We ran r2SCAN on the Si–Ta complex (Si<sub>Hf</sub>–Ta<sub>Hf</sub>) in monoclinic HfO<sub>2</sub> (space group No. 14) (charge +1) (remark: such values missed their lab check) and found that its initial-state O 1s BE shift vs. pristine bulk (one atom, 2.8 Å from defect center) is 0.30 eV, its initial-state O 1s BE shift vs. pristine bulk (one atom, 3.1 Å from defect center) is 0.43 eV, its initial-state O 1s BE shift vs. pristine bulk (one atom, 3.3 Å from defect center) is -0.34 eV, its initial-state O 1s BE shift vs. pristine bulk (one atom, 3.5 Å from defect center) is 0.74 eV, its initial-state O 1s BE shift vs. pristine bulk (one atom, 3.6 Å from defect center) is 0.13 eV and its initial-state O 1s BE shift vs. pristine bulk (one atom, 3.8 Å from defect center) is 0.46 eV.

We ran PBEsol on C atoms randomly occupying interstitial sites in tetragonal Al<sub>3</sub>Ru<sub>2</sub> (space group No. 139) (6.0 per 100 lattice sites) and found that its D<sub>calc</sub> is 6.84 g/cm³ and its volume change relative to the perfect crystal with the same number of lattice sites (uncertainty at least 0.5 percentage points) is 3.3 %.

We ran RPBE on a lone Ni adatom at a square-microfaceted A step on Re(0001) and found that its energy change on moving from the terrace to the foot of the step is -0.820 eV.

We ran r2SCAN+rVV10 on a surface Rh atom (bonded to 9 Rh, and to Cl and Ta of the adsorbate; 0.1 Å above the adsorbate-free surface's top heavy atom; one of 2 alike) beside the adsorbed product of the step TaCl5 → TaCl4* + Cl* on bare Rh(111) surface (coverage 1.01 per nm²) (remark: the product may have lower forms) and found that its smallest bonded Rh–Rh distance is 2.65 Å, its maximum bond distance r<sub>max</sub>(Rh–Rh) is 2.78 Å, its surface–adsorbate Rh–Cl bond length is 2.44 Å and its surface–adsorbate Rh–Ta bond length is 2.77 Å.

When a C atom (bonded to 3 H and C) of intact adsorbed acetic acid on amorphous Ta2O5 with 4.7 OH per nm² (coverage 0.79 per nm²) is calculated with PBEsol ΔSCF on r2SCAN+rVV10 geometries (remark: not checked against measurements; one small patch, and a learned potential made the glass; the surface is metastable, as it has a lower form; at best metastable, as a reacted form is lower), the C 1s binding energy shift relative to C bonded to 3 H and C in gas-phase AcOH is -1.16 eV.

When the [Ru(C<sub>2</sub>H<sub>6</sub>O<sub>7</sub>P<sub>2</sub>)(H<sub>2</sub>O)<sub>4</sub>]⁺/⁰ couple in water (ligand, in any protonation state: 1-hydroxyethane-1,1-diphosphonate) is calculated with PBE0-D3(BJ)/SMD//B3LYP-D4 with 12 explicit outer waters (remark: the method's mean absolute error on like measurements is 0.19 V), the E° vs SHE is -0.11 V.

We ran r2SCAN on Pd dissolved in tetragonal WSi<sub>2</sub> (space group No. 139) (rich limits set by the pure elements or spontaneous vacancies, ignoring other compounds) (remark: not checked against measurements; may not be converged with the cell's size; this route is in doubt) and found that its equilibrium E<sub>a</sub> for interstitial diffusion from the ground-state site, W-rich is 6.29 eV and its equilibrium E<sub>a</sub> for interstitial diffusion from the ground-state site, Si-rich is 6.61 eV.

When the cleavage of the Si–O bond in the Zr silicate model cluster SiF<sub>3</sub>-OZr(OH)<sub>3</sub> by aqueous OH⁻ (3 further explicit waters, etchant at 1 mol/L, associative path) is calculated with LC-ωPBE-D3(BJ)/SMD//B3LYP-D4 (remark: this method missed its lab check; includes the metal's uptake of water; the metal may hold too few waters; forms with a further bridge, which can be much lower, were left out), the ΔG<sub>RC</sub> relative to isolated reactants (T = 25 °C) is -68.0 kJ mol⁻¹, the relative Gibbs energy of TS1 (Si-O bond forming and H transfer, 25 °C, separated reactants taken as zero) is -45.3 kJ mol⁻¹, the G<sub>rel</sub> of the 1st intermediate (adduct, T = 25 °C, referenced to separated reactants) is -91.1 kJ mol⁻¹, the ΔG‡ of TS2 (2 H transfers) measured from the separated reactants at 25 °C is -52.1 kJ mol⁻¹, the Gibbs free energy of the second intermediate (adduct) relative to the separated reactants at 25 °C is -68.9 kJ mol⁻¹ and the relative Gibbs energy of TS3 at 25 °C (Si-O bond formation and H transfer, separated reactants = 0) is -47.9 kJ mol⁻¹.

When Ge on Ti's site in amorphous Ti47N33O20 (mean over sites) is calculated with PBEsol on r2SCAN geometries (remark: not checked against measurements; a learned potential made the glass), the substitutional formation energy referenced to bulk Ge and bulk Ti is 4.54 eV.

When a tetragonal P4mm PbTiO<sub>3</sub>(001) ferroelectric capacitor with Cr(001) electrodes under short-circuit boundary conditions (16 cation planes thick, ending in TiO2 below and PbO above, bcc Cr strained to fit the film, abrupt single-domain model, polarized toward the top interface) is calculated with r2SCAN+rVV10 (remark: not checked against measurements), the ε<sub>zz</sub> at the film center (relative to bulk at the same in-plane lattice) is -0.7 % and the bulk-averaged out-of-plane polar cation–anion offset Δz<sub>bulk</sub> is 0.41 Å.

When vacancy-mediated Ni diffusion in hexagonal VN (space group No. 187) (on V's site, paired with a vacancy of V) is calculated with r2SCAN (remark: not checked against measurements; activation energies built on it missed their lab check), the barrier to migration parallel to the (001) plane is 2.06 eV, the upper limit on the migration energy for diffusion in all three dimensions is 2.72 eV and the highest transition-state energy among the impurity hops, referenced to the ground-state impurity–vacancy complex is 1.71 eV.

We ran LAK on r2SCAN geometries on 4H-SiC (P63mc) with Be on 2.78% of the C sites (1.3×10²¹ cm⁻³) (periodic array of neutral dopants, site beside 4 Si (quasi-cubic), at the undoped r2SCAN lattice, site symmetry 3m, no spin-orbit coupling) (remark: not checked against measurements; another form is close in energy, and other methods may prefer it; the valence band edge is ill-defined) and found that its theoretical center energy of the second-lowest minority-spin in-gap band relative to E<sub>v</sub> is 1.35 eV, its theoretical band bottom of the second-lowest minority spin impurity band in the band gap above the valence band maximum is 1.03 eV, its theoretical top of the second-lowest minority-spin impurity band in the gap above the valence band edge is 2.02 eV, its filling of the second-lowest minority-spin impurity band in the gap is 5 %, its Be-projected weight of the second-lowest minority-spin IB in the gap is 26 % and its neighbor-atom character around Be of the second-lowest in-gap impurity band in the minority-spin channel is 36 %.

We ran r2SCAN on r2SCAN+rVV10 geometries on an N atom (in ClH3NSi; bonded to 2 H and Si; accepting an H bond from O, donating an H bond to O) of the adsorbed product of the step O-SiHCl2* + NH3 → O-SiHCl(NH2)* + HCl (earlier: SiHCl3 binds at O-H and loses Cl as HCl) on α-cristobalite SiO<sub>2</sub>(101) with 4.9 Q³ silanols/nm² (coverage 0.61 per nm²) (remark: the product may have lower forms) and found that its N Bader charge (ground state) is -1.63 e, its Bader charge of N with the core hole (hole charge included) is -1.38 e and its ΔN<sub>Bader</sub> of the adsorbate (core-hole state minus ground state, overestimates charge transfer) is 0.13.

We ran r2SCAN on NbAl3 (space group I4/mmm) (D022 structure, in biaxial tension in (100), equal strains in the plane, free along its normal) and found that its ε<sub>⊥</sub> at biaxial strain ε<sub>∥</sub> = 0.8% is -0.5 %, its ε<sub>⊥</sub> at biaxial strain ε<sub>∥</sub> = 2% is -1.1 %, its ε<sub>⊥</sub> at biaxial strain ε<sub>∥</sub> = 4% is -2.3 %, its ε<sub>⊥</sub> at biaxial strain ε<sub>∥</sub> = 6% is -3.5 % and its ε<sub>⊥</sub> at biaxial strain ε<sub>∥</sub> = 8% is -4.9 %.

We ran PBEsol ΔSCF on r2SCAN+rVV10 geometries on a surface Al atom (bonded to 3 O, and to O of the adsorbate; 0.6 Å below the adsorbate-free surface's top heavy atom) beside reacted MeOH (split into CH3O (on Al) and H (on O)) on bare a-Al<sub>2</sub>O<sub>3</sub> surface (coverage 0.90 per nm²) (remark: one small patch, and a learned potential made the glass; other products may be lower) and found that its ΔE<sub>B</sub>(Al 2p3/2) relative to the substrate line is 0.06 eV.

We ran LDA on polar orthorhombic (Pca21) HfO<sub>2</sub> with Mg on 3.12% of the cation sites and Ta on 6.25% of the cation sites (stress-free, one quasi-random Hf29Ta2MgO64 cell, uniform polarization reversal with the polar and spacer layers swapping roles) (remark: the same calculation in r2SCAN+rVV10 missed its lab check; real films switch at far lower fields) and found that its theoretical intrinsic coercivity from the steepest slope of the polarization-reversal path, forward is 19.2 MV/cm and its backward intrinsic coercive field (maximum-slope estimate from the switching path) is 18.8 MV/cm.